At the HSE06@PBE level, neutral Cl on the Br site (ClBr) in ordered KBr0.5Cl0.5 [P4/mmm, no. 123] (32 atoms/cell) shows a calculated maximum gap around the Fermi energy of 5.661 eV and a calculated energy of the lowest unoccupied state relative to the highest occupied state of 5.661 eV. According to HSE06@PBE, KAlMo2O8 [P-3m1] has a calculated maximum gap around the Fermi energy of 5.670 eV and a calculated energy of the lowest unoccupied state relative to the highest occupied state of 5.670 eV.